Crystal; Case; Method; Remark; Result
β-silicon nitride; B_Si-V_N associate, charge -1, spin 1/2, on the N site with 3 Si at a mean 1.73 Å, about Cs symmetry, nucleus: N with 3 Si at 1.71 to 1.81 Å, 1.81 Å from the atom with the most spin, mean of 2 alike; r2SCAN on HSE06 geometries; this charge is never the stable one; "¹⁴N quadrupole coupling constant e²qQ/h -2.23 MHz; spin density integrated over the atom's Voronoi cell 0.012 electrons"
gallium(III) nitride; N_Ga center, charge -1, spin 1/2, about Cs symmetry, nucleus: N with 3 Ga at 1.85 to 1.86 Å, 2.65 Å from the atom with the most spin; r2SCAN on HSE06 geometries; -; "¹⁴N quadrupole coupling constant e²qQ/h -2.03 MHz; spin density integrated over the atom's Voronoi cell 0.063 electrons"
aluminum nitride; Al_N center, charge 0, spin 1, about C3v symmetry, nucleus: N with 4 Al at 1.87 to 1.92 Å, 3.17 Å from the atom with the most spin, mean of 6 alike; PBEsol on HSE06 geometries; the sign means little, as η is near 1; ¹⁴N quadrupole coupling constant e²qQ/h 0.33 MHz
sinoite (disilicon dinitride oxide); V_Si center, charge +1, spin 1/2, about C1 symmetry, nucleus: N with 3 Si at 1.72 to 1.74 Å, 2.48 Å from the atom with the most spin; r2SCAN on HSE06 geometries; the state is in doubt; "¹⁴N quadrupole coupling constant e²qQ/h -0.86 MHz; spin density integrated over the atom's Voronoi cell 0.221 electrons"